Calculated properties

formula	method	remark	result
N–O bond scission of NO* to N* + O* over Ru(0001)	harmonic transition-state theory on optB88-vdW//rev-vdW-DF2	the same calculation in rev-vdW-DF2 missed its lab check on barriers	log10 of the forward rate coefficient in s⁻¹ at 200 °C 3.7; log10 of the forward rate coefficient in s⁻¹ at 300 °C 5.3; log10 of the forward rate coefficient in s⁻¹ at 400 °C 6.4; log10 of the site-normalized backward rate constant in s⁻¹ at unit coverages, 300 °C -14.8
Al(CH₃)F₂* → Al(CH₃)F* + F* on Mo(321)	harmonic transition-state theory on rev-vdW-DF2	this method missed its lab check on barriers	log10 of the forward rate coefficient in s⁻¹ at 200 °C 10.2; log10 of the forward rate coefficient in s⁻¹ at 300 °C 10.8; log10 of the forward rate coefficient in s⁻¹ at 400 °C 11.1; log10 of the site-normalized backward rate constant in s⁻¹ at unit coverages, 300 °C 8.3; log10 of the reaction probability per gas-surface collision at 300 °C 0.0